Ni6SiAs (P4/mmm) (on the lattice of Ni6SiSb) was studied in TM, where its theoretical energy band gap equals 0.00 eV.

Within DFT-HSE06, CsRbK2Au2Sb2 (Pm) (-1% biaxial strain in the (001) plane) is found to have a theoretical energy band gap of 1.56 eV.

Within PBE0, GaAsO4 (C222_1) (lattice fixed to that of GaPO4) is found to have a theoretical energy band gap of 6.27 eV.

AlZn2Au4 (I4/mmm) was studied in DFT-PBEsol, where its theoretical energy band gap equals 0.00 eV.